Q: What does rev-vdW-DF2 give for the reaction RhH(PF3)3* → RhH(PF3)2* + PF3* on Si-terminated MnP-type RhSi(011) (axes b < a < c) (remark: this method puts whole depositions too far uphill)?
A: The reaction energy (each species adsorbed separately) is -0.58 eV.

Q: What does optB88-vdW//rev-vdW-DF2 give for the reaction of adsorbed HCl with adsorbed O to give adsorbed OH and adsorbed Cl on the (111) surface of NiSi terminated by both Ni and Si (remark: not checked against measurements)?
A: The reaction energy (each species adsorbed separately) is -1.37 eV.

Q: What does rev-vdW-DF2 give for splitting of chemisorbed SiClN(CH3)2 into adsorbed SiN(CH3)2 and a chlorine adatom on Si-terminated NbSi2(10-12) (remark: not checked against measurements)?
A: The reaction energy (each species adsorbed separately) is -0.29 eV.

Q: What does r2SCAN+rVV10 give for the reaction Ru(tmm)(CO)3 → C7H5O3Ru* + H* (by C-H scission; Ru(tmm)(CO)3 = tricarbonyl(trimethylenemethane)ruthenium) at a full inhibitor layer of bis(dimethylamino)dimethylsilane (bound by SiMe2(NMe2)2 → SiC6H17N2* + ½ H2; 2.0 per nm²) on bare Mo(110) slab (lateral cell area: 1.54 nm²) (remark: not checked against measurements; the inhibitors move aside, over an unknown barrier)?
A: The reaction energy (from the separated reactants to the adsorbed products) is -0.92 eV.

Q: What does HSE06-D3(BJ)//r2SCAN+rVV10 give for the reaction N-H* + Mo(NMe2)4 → N-Mo(NMe2)3* + HNMe2 (Mo(NMe2)4 = tetrakis(dimethylamido)molybdenum) at a full inhibitor layer of acetic acid (bound by AcOH + NH2* → C2H3O2* + NH3; 4.3 per nm²), less one molecule per cell, on amorphous Si3N4 film surface with NH2 and NH site densities of 4.3 and 4.3 nm⁻², respectively (lateral cell area: 1.16 nm²) (remark: not checked against measurements; its edge-sharing tetrahedra may be unusually reactive; its electronic state is in doubt; one patch of a glass that a learned potential made; the slab has a lower form)?
A: The reaction energy (from the separated reactants to the adsorbed products) is 0.03 eV.

Task: estimate the RPBE//rev-vdW-DF2 result for *SiF(CH3)3 → *Si(CH3)3 + *F over W(110) (remark: not checked against measurements).
Answer: reaction energy (each species adsorbed separately) 0.06 eV

Task: estimate the HSE06-D3(BJ)//r2SCAN+rVV10 result for the reaction Cl* + H* → HCl(g) (recombinative desorption; both atoms leave one Si atom) with both atoms from the first of two neighbouring top atoms that aren't dimerised (SiH-Cl and SiH-H) on 2×1-reconstructed Ge(001) with a single atomic layer of Si at the surface, otherwise H-saturated (2.56 nm² slab cell) (remark: not checked against measurements).
Answer: reaction energy (to the separated products) 2.52 eV, reaction energy (to the adsorbed products, before desorption) 2.22 eV and desorption energy of the gaseous product 0.30 eV

Q: What does HSE06-D3(BJ)//r2SCAN+rVV10 give for the reaction O-H* + HfCp2Cl2 → O-Hf(C5H5)2Cl* + HCl (HfCp2Cl2 = dichlorobis(cyclopentadienyl)hafnium) on a-Ta2O5 (4.7 OH/nm²) (lateral cell area: 1.27 nm²) (remark: not checked against measurements; one patch of a glass that a learned potential made; the slab has a lower form)?
A: The reaction energy (from the separated reactants to the adsorbed products) is -1.14 eV, the reaction energy (from the separated reactants to the separated products) is -0.69 eV, the reaction energy (from the separated reactants to the separated products, with the surface annealed) is -0.82 eV and the desorption energy of the gaseous product is 0.45 eV.

Q: What does RPBE//rev-vdW-DF2 give for CH3CH2CH2C(a) → CH3CH2CHC(a) + H(a) on the Al-terminated (001) face of θ-CuAl2 (remark: not checked against measurements)?
A: The reaction energy (each species adsorbed separately) is 0.67 eV.

Task: estimate the rev-vdW-DF2 result for the reaction cyclo[CH(SiCl)CHCHCHCH]* → (Cp)* + SiCl* on Si-terminated ZrSi2(021) (axes c < a < b) (remark: not checked against measurements).
Answer: reaction energy (each species adsorbed separately) -0.58 eV

Q: What does optB88-vdW//rev-vdW-DF2 give for the reaction Rh(Cp)* → Rh(cyclo[CCHCHCHCH])* + H* on Rh(211) (remark: this method puts whole depositions too far uphill)?
A: The reaction energy (each species adsorbed separately) is 0.24 eV.

Q: What does r2SCAN+rVV10 give for the reaction Si-Si + H2 → Si-H + H-Si of one molecule with one Si-Si bond in hydrogenated amorphous silicon carbide (SiC:H) with 42% H (modelled as Si40C44H60) (at one 2.29 Å bond picked for a low transition state, with the attacked Si bonded to 2 C and 2 Si, and the leaving Si to 1 H, 2 C and 1 Si at angles of 94°, 107° and 116° to the bond) (remark: this method missed its lab check on reaction energies; the glass is a bond-switching model; other bonds change too)?
A: The reaction energy (from the free gas and the empty glass, negative if favourable) is 0.05 eV.

Q: What does r2SCAN+rVV10 give for the reaction Zr-O + HF → Zr-F + H-O of one molecule with one Zr-O bond in vitreous Zr2Al2O7 (one representative site: d(Zr–O) = 2.38 Å, attacked Zr neighbors 7 O, leaving O neighbors 1 Al + 3 Zr, ∠Zr–O–X = 87°, 90°, 129° from this bond) (remark: this method missed its lab check on reaction energies; a learned potential made the glass; other bonds change too; the search is unsure in glasses with a metal; the molecule splits at another bond first)?
A: The reaction energy (from the free gas and the empty glass, negative if favourable) is -0.07 eV.

Task: estimate the RPBE//rev-vdW-DF2 result for CH2CHCH2(ad) → CH2CHCH(ad) + H(ad) on Co/Si-terminated CoSi(100) precovered with 13.7 × 10¹⁴ Si atoms/cm² (simulation cell of 1.17 nm² in the surface plane) (remark: not checked against measurements; the surface itself rearranges; the layer rearranges into a higher form than its reference, and a lower one may exist).
Answer: reaction energy (each species adsorbed separately) -0.02 eV

Q: What does RPBE//rev-vdW-DF2 give for splitting of chemisorbed SiBr2I into adsorbed SiBrI and a bromine adatom on Si-terminated TaSi2(10-12) (remark: not checked against measurements)?
A: The reaction energy (each species adsorbed separately) is -0.19 eV.

Task: estimate the optB88-vdW//r2SCAN+rVV10 result for the reaction O-H* + Hf(NMe2)4 → O-Hf(NMe2)3* + HNMe2 (Hf(NMe2)4 = tetrakis(dimethylamido)hafnium) at a full inhibitor layer of acetic acid (bound by AcOH + OH* → C2H3O2* + H2O; 3.4 per nm²), less one molecule per cell, on native oxide of tungsten, modeled as amorphous WO3 with 4.1 OH per nm² (lateral cell area: 1.46 nm²) (remark: not checked against measurements; its electronic state is in doubt; may be too low, as electrons probably enter the slab's coarsely sampled conduction band; one patch of a glass that a learned potential made).
Answer: reaction energy (from the separated reactants to the separated products) -1.54 eV

Task: estimate the rev-vdW-DF2 result for the reaction AlH3Cl* → AlH2Cl* + H* on Al/Sc-terminated Al3Sc(111) (remark: this method puts whole depositions too far uphill).
Answer: reaction energy (each species adsorbed separately) -0.46 eV

Task: estimate the r2SCAN+rVV10//rev-vdW-DF2 result for the reaction Ru(chd)* + O* → Ru* + cyclo[CH(O)CH2CH2CHCHCH]* on Ru(0001) (chd: 1,3-cyclohexadiene) (remark: this method puts whole depositions too far uphill).
Answer: reaction energy (each species adsorbed separately) 0.73 eV

Task: estimate the r2SCAN+rVV10 result for the reaction acetone → C3H6O* (in which its C bonds to the surface's N) on clean TiN(100) surface (lateral cell area: 1.16 nm²) (remark: not checked against measurements).
Answer: reaction energy (from the separated reactants to the adsorbed products) -0.85 eV

Q: What does r2SCAN+rVV10 give for the reaction N-AlMe2* + NH2 → N-AlMe(CH2)* + NH3 (hydrogen abstraction by a radical; following N-H* + AlMe3 → N-AlMe2* + CH4; the grafted Al is bonded to one N and one NH2 of the surface) on (NH2 + H)/AlN(10-10) at a coverage of one NH2 on each surface Al and one H on each surface N (periodic cell with a 0.93 nm² cross section) (remark: not checked against measurements)?
A: The reaction energy (from the separated reactants to the separated products) is -0.50 eV, the reaction energy (from the separated reactants to the adsorbed products, before desorption) is -0.71 eV and the desorption energy of the gaseous product is 0.21 eV.

Task: estimate the r2SCAN+rVV10 result for the reaction Si(nBu)(OH)3 → C4H11O3Si* + H* (by O-H scission; Si(nBu)(OH)3 = butyltrihydroxysilane) on bare Cu(111) slab (lateral cell area: 0.88 nm²) (remark: not checked against measurements).
Answer: reaction energy (from the separated reactants to the adsorbed products) -1.49 eV

Q: What does HSE06-D3(BJ)//r2SCAN+rVV10 give for the reaction [C4H12NSi]* + Ru(dmbd)(CO)3 → [C4H12NSi]Ru(dmbd)(CO)2* + CO (Ru(dmbd)(CO)3 = tricarbonyl(2,3-dimethylbutadiene)ruthenium) at a full inhibitor layer of bis(dimethylamino)dimethylsilane (bound by SiMe2(NMe2)2 + H* → SiC4H12N* + C2H7N; 2.1 per nm²) on amorphous SiO2 with 4.1 OH per nm² (1.45 nm² cell) (remark: not checked against measurements; one patch of a glass that a learned potential made; the slab has a lower form)?
A: The reaction energy (from the separated reactants to the adsorbed products) is 0.52 eV and the reaction energy (from the separated reactants to the separated products) is 0.72 eV.

Q: What does rev-vdW-DF2 give for the reaction Mo(OH)* + H* → Mo* + H2O* on Si-terminated hexagonal MoSi2(10-11) (remark: this method puts whole depositions too far uphill)?
A: The reaction energy (each species adsorbed separately) is 1.53 eV.

Q: What does r2SCAN+rVV10//rev-vdW-DF2 give for the reaction CH2CNH* → CH2CN* + H* on Si-terminated NiSi2(111) (remark: not checked against measurements)?
A: The reaction energy (each species adsorbed separately) is 0.38 eV.